Simulation summary

When the (100) surface of ThTlTe2Br (P21/m) (9.1 Å film) is calculated with r²SCAN+SOC, the ionization energy is 5.99 eV.

We ran r²SCAN+D3(BJ) on InGa4NAs4(11-20) surface (R3m, no. 160) (7.8 Å film) and found that its ionization energy is 5.32 eV.

When CaMg5P4(11-20) surface (P-3m1, no. 164) (6.3 Å film) is calculated with hybrid DFT (HSE06), the ionization energy is 4.96 eV.

When Se_Br in a sheet of CdMn2Br6 (1 in 24) is calculated with DFT (r2SCAN), the ionization energy is 6.15 eV.

We ran hybrid DFT (HSE06) on Sc2BiSbO8(010) surface (Cmmm, no. 65) (6.9 Å film) and found that its ionization energy is 8.62 eV.

We ran hybrid DFT (HSE06) on GaAl2P2Sb(100) surface (I-4m2, no. 119) (4.0 Å film) and found that its ionization energy is 5.27 eV.

We ran DFT (PBEsol) on Cu2InAlS2Se2(100) surface (C2, no. 5) (13.8 Å film) and found that its ionization energy is 4.90 eV.

When KBa2BiO5(010) surface (Immm, no. 71) (12.9 Å film) is calculated with hybrid DFT (HSE06), the ionization energy is 5.64 eV.

We ran r²SCAN+rVV10 on Mn2CuAs2O8(001) surface (P-1, no. 2) (6.2 Å film) and found that its ionization energy is 6.38 eV.

When MgCd2S2Se(100) surface (Imm2, no. 44) (10.4 Å film) is calculated with DFT (r2SCAN), the ionization energy is 6.30 eV.

When MgCdSeTe(11-20) surface (R3m, no. 160) (8.8 Å film) is calculated with hybrid DFT (HSE06), the ionization energy is 6.16 eV.

When a 2D sheet of CuP2BiSe6 (R-3, no. 148) (2 layers) is calculated with r²SCAN+rVV10, the ionization energy is 5.66 eV.